Computed values

Calculations on InAs (F-43m) with Ge on 6.25% of the In sites (1.1×10²¹ cm⁻³) (periodic array of neutral dopants, at the undoped r2SCAN+rVV10 lattice, no spin-orbit coupling) with r2SCAN (remark: not checked against measurements; the doped cell's gap is inverted) yield a ΔE_VBM (doped minus undoped, host cores aligned) of -0.068 eV, a fraction of spectral weight preserved at the valence band edge of 98 %, a Ge character at the top of the valence band of 0.7 %, a host-core-aligned shift of the conduction band minimum (CBM) with doping of -0.268 eV, an unfolded spectral weight of the conduction band minimum of 91 % and a percentage contribution of germanium to the conduction band minimum (CBM) of 5.2 %. With r2SCAN, we obtain for crystalline silicon (Fd-3m) doped to 1.5×10²¹ cm⁻³ with substitutional carbon (3.12 atomic percent) (regularly spaced neutral dopants, constrained to the pristine r2SCAN cell, no SO coupling) (remark: not checked against measurements) a ΔE_VBM (doped minus undoped, host cores aligned) of 0.003 eV, a fraction of spectral weight preserved at the valence band edge of 93 %, a C character at the top of the valence band of 2.9 %, a host-core-aligned shift of the conduction band minimum (CBM) with doping of 0.016 eV, an unfolded spectral weight of the conduction band minimum of 94 % and a percentage contribution of carbon to the conduction band minimum (CBM) of 3.2 %. With r2SCAN, we obtain for Mg-doped InP (F-43m, 7.3×10²⁰ cm⁻³, 3.7% of In sites substituted) (periodic impurity array (q = 0), undoped r2SCAN+rVV10 latt. params., w/o SOC) (remark: not checked against measurements) a ΔE_VBM (doped minus undoped, host cores aligned) of 0.038 eV, a fraction of spectral weight preserved at the valence band edge of 99 %, a Mg character at the top of the valence band of 0.3 %, a host-core-aligned shift of the conduction band minimum (CBM) with doping of 0.084 eV, an unfolded spectral weight of the conduction band minimum of 97 % and a percentage contribution of magnesium to the conduction band minimum (CBM) of 0.2 %. Calculations on InP (F-43m) with Si on 3.12% of the P sites (6.1×10²⁰ cm⁻³) (periodic array of neutral dopants, at the undoped r2SCAN+rVV10 lattice, no spin-orbit coupling) with TASK on r²SCAN geometries (remark: not checked against measurements) yield a ΔE_VBM (doped minus undoped, host cores aligned) of 0.155 eV, a fraction of spectral weight preserved at the valence band edge of 89 %, a Si character at the top of the valence band of 5.9 %, a host-core-aligned shift of the conduction band minimum (CBM) with doping of 0.082 eV, an unfolded spectral weight of the conduction band minimum of 96 % and a percentage contribution of silicon to the conduction band minimum (CBM) of 0.7 %. With r2SCAN, we obtain for Se-doped InP (F-43m, 6.25% of P sites substituted, 1.2×10²¹ cm⁻³) (periodic impurity array (q = 0), undoped r2SCAN+rVV10 latt. params., w/o SOC) (remark: not checked against measurements) a ΔE_VBM (doped minus undoped, host cores aligned) of -0.110 eV, a fraction of spectral weight preserved at the valence band edge of 98 %, a Se character at the top of the valence band of 3.1 %, a host-core-aligned shift of the conduction band minimum (CBM) with doping of -0.142 eV, an unfolded spectral weight of the conduction band minimum of 99 % and a percentage contribution of selenium to the conduction band minimum (CBM) of 2.5 %. Calculations on SnO2 (P42/mnm) with Ti on 6.25% of the Sn sites (1.7×10²¹ cm⁻³) (periodic array of neutral dopants, at the undoped r2SCAN lattice, no spin-orbit coupling) with r2SCAN (remark: not checked against measurements) yield a ΔE_VBM (doped minus undoped, host cores aligned) of 0.051 eV, a fraction of spectral weight preserved at the valence band edge of 99 %, a Ti character at the top of the valence band of 0.0 %, a host-core-aligned shift of the conduction band minimum (CBM) with doping of 0.222 eV, an unfolded spectral weight of the conduction band minimum of 92 % and a percentage contribution of titanium to the conduction band minimum (CBM) of 1.4 %. Calculations on ZnO (P63mc) with Mo on 2.78% of the Zn sites (1.2×10²¹ cm⁻³) (periodic array of neutral dopants, at the undoped r2SCAN lattice, site symmetry 3m, no spin-orbit coupling) with LAK on r²SCAN geometries (remark: not checked against measurements) yield a ΔE_VBM (doped minus undoped, host cores aligned) of -0.007 eV, a fraction of spectral weight preserved at the valence band edge of 80 %, a Mo character at the top of the valence band of 0.1 %, a difference in valence band edge energy between spin channels (minority minus majority) of 0.004 eV, a host-core-aligned shift of the conduction band minimum (CBM) with doping of -0.034 eV and an unfolded spectral weight of the conduction band minimum of 98 %. With TASK on r²SCAN geometries, we obtain for As-doped 4H-SiC (P6₃mc, 1.3×10²¹ cm⁻³, 2.78% of Si sites substituted) (r2SCAN cell dimensions of the dopant-free crystal, periodic neutral dopants, k site 4-fold coordinated by C, local point group 3m, spin-orbit effects excluded) (remark: not checked against measurements; another form is close in energy, and other methods may prefer it) a ΔE_VBM (doped minus undoped, host cores aligned) of -0.043 eV, a fraction of spectral weight preserved at the valence band edge of 99 %, an As character at the top of the valence band of 0.4 %, a host-core-aligned shift of the conduction band minimum (CBM) with doping of -0.098 eV, an unfolded spectral weight of the conduction band minimum of 99 % and a percentage contribution of arsenic to the conduction band minimum (CBM) of 3.8 %. With r2SCAN, we obtain for Te-doped GaAs (F-43m, 3.4×10²⁰ cm⁻³, 1.56% of As sites substituted) (regularly spaced neutral dopants, constrained to the pristine r2SCAN cell, no SO coupling) (remark: not checked against measurements) a ΔE_VBM (doped minus undoped, host cores aligned) of -0.027 eV, a fraction of spectral weight preserved at the valence band edge of 99 %, a Te character at the top of the valence band of 1.2 %, a host-core-aligned shift of the conduction band minimum (CBM) with doping of -0.014 eV, an unfolded spectral weight of the conduction band minimum of 99 % and a percentage contribution of tellurium to the conduction band minimum (CBM) of 0.4 %. Calculations on monoclinic β-Ga2O3 (C2/m) with 5.56% of the O atoms replaced by F (3.2×10²¹ cm⁻³) (neutral dopant in a periodic supercell, site coordinated by 3 Ga (1 tetrahedral), undoped r2SCAN lattice parameters, C_s site symmetry, without SOC) with r2SCAN (remark: not checked against measurements; another form is close in energy, and other methods may prefer it) yield a ΔE_VBM (doped minus undoped, host cores aligned) of -0.105 eV, a fraction of spectral weight preserved at the valence band edge of 87 %, a F character at the top of the valence band of 0.4 %, a host-core-aligned shift of the conduction band minimum (CBM) with doping of -0.267 eV, an unfolded spectral weight of the conduction band minimum of 98 % and a percentage contribution of fluorine to the conduction band minimum (CBM) of 1.7 %. Calculations on Si3Ge (space group P-4m2) in which Sn replaces 0.694% of the Si atoms (2.5×10²⁰ cm⁻³) (ordered alloy, periodic array of neutral dopants, site beside 2 Si and 2 Ge, at the undoped r2SCAN lattice, site symmetry mm2, no spin-orbit coupling) with TASK on r²SCAN geometries (remark: not checked against measurements; another form is close in energy, and other methods may prefer it) yield a ΔE_VBM (doped minus undoped, host cores aligned) of 0.013 eV, a fraction of spectral weight preserved at the valence band edge of 99 %, a Sn character at the top of the valence band of 1.4 %, a host-core-aligned shift of the conduction band minimum (CBM) with doping of 0.001 eV, an unfolded spectral weight of the conduction band minimum of 100 % and a percentage contribution of tin to the conduction band minimum (CBM) of 0.6 %. Calculations on Sn-doped 4H-SiC (P6₃mc, 3.0×10²¹ cm⁻³, 6.25% of Si sites substituted) (periodic supercell, dopant charge state q = 0, h site next to 4 C, undoped r2SCAN cell parameters, site point group 3m, SOC not included) with r2SCAN (remark: not checked against measurements; another form is close in energy, and other methods may prefer it) yield a ΔE_VBM (doped minus undoped, host cores aligned) of 0.141 eV, a fraction of spectral weight preserved at the valence band edge of 74 %, a Sn character at the top of the valence band of 11 %, a host-core-aligned shift of the conduction band minimum (CBM) with doping of 0.083 eV, an unfolded spectral weight of the conduction band minimum of 95 % and a percentage contribution of tin to the conduction band minimum (CBM) of 4.6 %. With r2SCAN, we obtain for Sc-doped InAs (F-43m, 6.25% of In sites substituted, 1.1×10²¹ cm⁻³) (periodic impurity array (q = 0), undoped r2SCAN+rVV10 latt. params., w/o SOC) (remark: not checked against measurements) a ΔE_VBM (doped minus undoped, host cores aligned) of -0.147 eV, a fraction of spectral weight preserved at the valence band edge of 89 %, a Sc character at the top of the valence band of 6.1 %, a host-core-aligned shift of the conduction band minimum (CBM) with doping of 0.218 eV, an unfolded spectral weight of the conduction band minimum of 92 % and a percentage contribution of scandium to the conduction band minimum (CBM) of 1.3 %. With LAK on r²SCAN geometries, we obtain for R3m InGaZnO4 with F substituted for 1.56% of the O atoms (7.7×10²⁰ cm⁻³) (crystal with Ga and Zn in separate layers, periodic array of neutral dopants, site beside 1 Ga and 3 Zn, at the undoped r2SCAN lattice, site symmetry 3m, no spin-orbit coupling) (remark: not checked against measurements; another form is close in energy, and other methods may prefer it) a ΔE_VBM (doped minus undoped, host cores aligned) of -0.053 eV, a fraction of spectral weight preserved at the valence band edge of 90 %, a F character at the top of the valence band of 0.2 %, a host-core-aligned shift of the conduction band minimum (CBM) with doping of -0.043 eV, an unfolded spectral weight of the conduction band minimum of 99 % and a percentage contribution of fluorine to the conduction band minimum (CBM) of 0.2 %. With LAK on r²SCAN geometries, we obtain for the P42/mnm phase of SnO2 containing 1.7×10²¹ hafnium atoms per cm³ in place of 6.25% of its tin atoms (regularly spaced neutral dopants, constrained to the pristine r2SCAN cell, no SO coupling) (remark: not checked against measurements) a ΔE_VBM (doped minus undoped, host cores aligned) of 0.002 eV, a fraction of spectral weight preserved at the valence band edge of 100 %, a Hf character at the top of the valence band of 0.0 %, a host-core-aligned shift of the conduction band minimum (CBM) with doping of 0.227 eV, an unfolded spectral weight of the conduction band minimum of 95 % and a percentage contribution of hafnium to the conduction band minimum (CBM) of 1.2 %. Calculations on GaN (P63mc) with Mg on 1.39% of the Ga sites (6.1×10²⁰ cm⁻³) (periodic array of neutral dopants, at the undoped r2SCAN lattice, no spin-orbit coupling) with TASK on r²SCAN geometries (remark: not checked against measurements) yield a ΔE_VBM (doped minus undoped, host cores aligned) of 0.044 eV, a fraction of spectral weight preserved at the valence band edge of 92 %, a Mg character at the top of the valence band of 0.3 %, a host-core-aligned shift of the conduction band minimum (CBM) with doping of 0.052 eV, an unfolded spectral weight of the conduction band minimum of 99 % and a percentage contribution of magnesium to the conduction band minimum (CBM) of 0.1 %.